DFT results

YNi2Cu4 [I4/mmm] / r2SCAN meta-GGA / hyperbolic bandwidth: 0.00 eV / mean imaginary part of the interband dielectric function from 800 to 2500 nm: 53
GaPtMg2O6 [R3, No. 146] / r2SCAN meta-GGA / magnetization: 0.10 T / spin polarization at the Fermi level: -47 %
Zn2Tb [Imma, No. 74] / r2SCAN meta-GGA / ΔEf: -0.45 eV per atom
Sc4MgGa5 [P4/mmm] / r2SCAN meta-GGA / mean atomic volume: 18.6 Å³ per atom
Mn5Ta4Sc [P4/mmm, No. 123] / r2SCAN meta-GGA / Sc-site μ_spin magnitude (incl. SOC): 0.44 μ_B / total ms (with SOC): 5.13 μB per formula unit
ZnTi2N [R-3m, No. 166] / r2SCAN meta-GGA / mean atomic volume: 12.9 Å³ per atom
Sc3NS2 [P-3m1, No. 164] / r2SCAN meta-GGA / unscreened intraband plasma energy: 4.64 eV / lowest bare plasma energy over all polarisations: 4.48 eV / lowest plasmon energy: 11.98 eV / −Re(ε)/Im(ε) at a wavelength of 633 nm: 0.81 / solar absorptance of an opaque sample: 43 % / fraction of daylight transmitted by a 10-nm-thick film: 77 %
Rb4GeBr6 [R-3c, No. 167] / r²SCAN+rVV10 / average QTAIM atomic volume of Rb: 28.5 Å3 / average QTAIM atomic volume of Ge: 17.9 Å3 / average QTAIM atomic volume of Br: 41.3 Å3
NbZr3Te8 [R-3m, No. 166] / r²SCAN+rVV10 / average QTAIM atomic volume of Zr: 14.9 Å3 / average QTAIM atomic volume of Nb: 16.0 Å3 / average QTAIM atomic volume of Te: 38.4 Å3
GaPt2YGe [P4/nmm, No. 129] / r2SCAN meta-GGA / Y 4d contribution to N(EF) in states per eV per Y atom: 0.64 / Pt 5d contribution to N(EF) in states per eV per Pt atom: 0.34 / Ga 4s contribution to N(EF) in states per eV per Ga atom: 0.025 / Ga 4p contribution to N(EF) in states per eV per Ga atom: 0.38 / Ge 4s contribution to N(EF) in states per eV per Ge atom: 0.11 / Ge 4p contribution to N(EF) in states per eV per Ge atom: 0.25
C5H9NO6P2S [P-1, No. 2] / r²SCAN+rVV10 / n-type DOS effective mass: 11 m₀ / electron effective density of states (Nc) at 300 K: 8.7e+20 cm⁻³ / CB1–CB2 separation: 0.01 eV / hole effective mass: 7.5 m₀ / density of states effective mass of holes: 7.3 m₀ / 300 K effective density of valence-band states NV: 5e+20 cm⁻³
CdAgAsO4 [Fdd2, No. 43] / r²SCAN shifted to the HSE06 gap / refractive index na at 589 nm: 1.98 / refractive index nb at 589 nm: 1.99 / refractive index nc at 589 nm: 1.97
RuRb2Cl2F4 [C2/m, No. 12] / r²SCAN+rVV10 / average QTAIM atomic volume of Rb: 25.8 Å3 / average QTAIM atomic volume of Ru: 11.0 Å3 / average QTAIM atomic volume of Cl: 28.8 Å3 / average QTAIM atomic volume of F: 15.6 Å3
USc3Li4Se8 [R-3m, No. 166] / r2SCAN meta-GGA / Li–Se nearest-neighbor distance: 2.71 angstrom / Sc–Se nearest-neighbor distance: 2.74 angstrom / U–Se nearest-neighbor distance: 2.86 angstrom
V3LiI8 [R-3m, No. 166] / r²SCAN+U+rVV10 / V–I nearest-neighbor distance: 2.82 angstrom / Li–I nearest-neighbor distance: 2.90 angstrom
SrMg2AuZn [I4mm] / r2SCAN meta-GGA / shear elastic modulus: 20.0 GPa / elastic modulus: 52.5 GPa / lateral contraction ratio ν: 0.32 / mass density: 5.57 g cm⁻³ / bulk modulus: 47.1 GPa / Ranganathan–Ostoja-Starzewski anisotropy index: 0.59
Pu4Sb2AsN2 [C2/m] / r2SCAN meta-GGA / N-site μ_spin magnitude (incl. SOC): 0.23 μ_B
C10H7N3S2 [P2_1/m, No. 11] / r²SCAN+rVV10 / occupation n_2p per C atom: 2.7 / carbon 2p band centre (filled states only, valence band top at zero): -5.15 eV / occupation n_1s per H atom: 0.7 / hydrogen 1s band centre (filled states only, valence band top at zero): -5.66 eV / occupation n_2p per N atom: 3.4 / nitrogen 2p band centre (filled states only, valence band top at zero): -3.55 eV
AlNbTi2C [P4/mmm, No. 123] / r2SCAN meta-GGA / ΔEf: -0.55 eV per atom
GaCu2Rh5B2 [P4/mbm, No. 127] / r2SCAN meta-GGA / Vzz at the Cu nucleus: -0.75 ×10²¹ V/m² / Cu quadrupolar asymmetry parameter ηQ: 0.41 / Cu quadrupolar coupling magnitude: 3.99 MHz / highest pure quadrupole resonance frequency of copper: 2.05 MHz / Vzz at the Ga nucleus: 2.22 ×10²¹ V/m² / Ga quadrupolar asymmetry parameter ηQ: 0.00
AgCu2Pd [P4/mmm, No. 123] / r2SCAN meta-GGA / mean atomic volume: 13.8 Å³ per atom
V5CdTl4O15Cl [P4, No. 75] / r2SCAN meta-GGA / n-type DOS effective mass: 9.6 m₀ / electron effective density of states (Nc) at 300 K: 7.5e+20 cm⁻³ / CB1–CB2 separation: 1.03 eV / hole effective mass: 2.5 m₀ / density of states effective mass of holes: 4.8 m₀ / 300 K effective density of valence-band states NV: 2.6e+20 cm⁻³
BaCo2Sn8 [Cccm] / r2SCAN meta-GGA / ΔEf: -0.15 eV per atom
InYS3 [R-3, No. 148] / r²SCAN shifted to the HSE06 gap / direct absorption onset at α = 1 μm⁻¹: 2.95 eV / computed E_onset − Eg: 0.15 eV / direct absorption onset at α = 10 μm⁻¹: 3.36 eV / absorption coefficient at 589 nm from direct transitions: 0.00 per μm / ideal solar cell efficiency for a 0.5 μm thick absorber with direct absorption only: 4.7 %